First-principles data

With r2SCAN shifted to the HSE06 gap with spin–orbit coupling, we obtain for Cs3Sn2GeBr9 in P-3m1 a n_∞ of 2.72, a high-frequency relative permittivity of 7.38, a RI at 589 nm of 2.87, a long-wavelength refractive-index anisotropy of 0.017, an optical birefringence at 589 nm of 0.028 and a direct absorption edge (α = 1 μm⁻¹) of 0.46 eV.

Calculations on LaPd4Au in F-43m, no. 216 with DFT (r2SCAN) yield a real permittivity ε′ at 633 nm of 3.6 and an absorptive part ε_2 of the complex permittivity for 633 nm light of 20.